First-principles data

- Si dangling bond back-bonded to two Si and one O near the Al2O3/Si(001) interface, 0.6 Å into the Si from interface 2, the lower (001) face of Si against Al2O3, total charge 0, reaction: Si-F + H2O → Si-OH + HF: DFT-r2SCAN (remark: one path at one site in one model; an end point may not be fully relaxed; the path dips below its end; not checked against measurements) energy of the final state relative to the neutral passivated site alone and H2O in the gas 0.41 eV